DFT results

a-InGaZnO4 with an OH site density of 6.9 sites/nm², reaction O-H* + HfCl4 → O-HfCl3* + HCl at a full inhibitor layer of (dimethylamino)trimethylsilane (bound by SiMe3(NMe2) + H* → SiC3H9* + C2H7N; 3.4 per nm²), less one molecule per cell,, surface cell area 1.16 nm², p = 10 Pa / transition-state theory on r2SCAN+rVV10 (remark: not checked against measurements; from a constrained structure, not a true saddle; one patch of a glass that a learned potential made; the rate leaves out the wait in a deeper state, so may be far too fast; the slab has a lower form; the top may be a constrained point on the way into the layer; with estimated vibrations) / log10 of the prefactor of the reaction from the adsorbed state in s⁻¹ (250 °C): 12.1 / log10 of the rate constant of the reaction from the adsorbed state in s⁻¹ (250 °C): 9.2
BH2 adsorbed on Ru(0001) precovered with 2.5 acac per nm², 1.59 nm² cell, acac: acetylacetonate / optB88-vdW//rev-vdW-DF2 (remark: the same calculation in rev-vdW-DF2 missed its lab check on clean surfaces; the clean surface's cell may differ in width) / change in adsorption energy from the clean surface (positive if weaker): 0.24 eV
Si(111), with one H on each top Si atom, band of the Mo-Cl stretch of Cl bonded to Mo (mixed with the skeletal bend at Mo bonded to Cl, two O and Si; one mode per cell) at the reacting site after the step Si-H* + MoO2Cl2 → Si-MoO2Cl* + HCl, 1.2 nm² cell / DFT (PBEsol) (remark: the product may have lower forms) / mean length of the stretching bonds: 2.247 Å
clean Ir(111), ordered monolayer of the phosphonic acid C12H27O3P (R-PO(OH)2 → RPO3H* + ½ H2, R = dodecyl), molecular coverage 4.49 nm⁻², 2 per periodic cell / optB88-vdW on rev-vdW-DF2 geometries (remark: not checked against measurements; noisy by about 0.05 eV) / work function of the uncoated surface: 5.77 eV